At the DFT-PBEsol level, Co substituting for Ru in Ru2GeSi (space group Fm-3m) (1 in 16) shows a density of states within about 0.4 eV of the Fermi level of 0.298 states/eV per atom.

According to HISS+SOC, a two-dimensional crystal of UO2F2 (space group R-3m) (layer number N = 1) has a theoretical band gap of 6.05 eV.

According to HISS, the (1 1 0) facet of Zn5Pd4Hf (space group P4/mmm) (slab thickness = 8.7 Å) has a work function of 4.50 eV.

According to DFT (r2SCAN), Ta2LaSiGeC (space group P4mm) has a volume of 17.9 Å³ per atom.

At the PET-MAD-S 1.6 (machine-learned potential) level, the (1 1 0) facet of Rh4RuHf5 (space group P4/mmm) (slab thickness = 4.6 Å) shows a surface energy of 1.76 J/m².

According to r²SCAN+SOC, the (010) surface of Pt5Al (space group Cmmm) (17.5 Å film) has a density of states within about 0.2 eV of the Fermi level of 0.756 states/eV per atom.

According to DFT-PBEsol, Ga substituting for Sn in Au4In2SnSb (space group I4/mmm) (1 in 4) (remark: doubtful) has a density of states within about 0.4 eV of the Fermi level of 0.376 states/eV per atom.

At the SCAN+rVV10 level, TiMo2Se3Te3 (space group Cm) shows a density of states within about 0.4 eV of the Fermi level of 0.331 states/eV per atom.

According to MS1, tellurium at the sulfur position (site 1 of 3) in orpiment (As2S3) (space group P2_1/c) (1-in-24 replacement) (remark: doubtful: it includes the strain energy of another functional's geometry) has a substitution energy of 0.29 eV.

Measurements on AmCl3 (P63/m) find a = 7.382, c = 4.214 Å (hexagonal). According to DFT-PBEsol, AmCl3 (space group P6_3/m) has a lattice constant a of 7.331 Å and a lattice constant c of 4.119 Å.

At the DFT-PBEsol level, ordered HgGe0.5Si0.5P2 (space group I-4) shows a volume of 21.5 Å³ per atom.

According to HSE12, the (0 0 1) facet of TaGe (space group P2_13) (slab thickness = 12.7 Å) has a work function of 4.23 eV.